Simulation summary

Within DFT (PBE), Hf2S (P63/mmc) (-0.75% biaxial strain in the (11-20) plane) is found to have a strain perpendicular to the (11-20) plane of 0.695 %. NiAs-type MoN ((11-20)-plane biaxial strain: -0.75%) was studied in DFT (PBE), where its strain perpendicular to the (11-20) plane equals 0.582 %.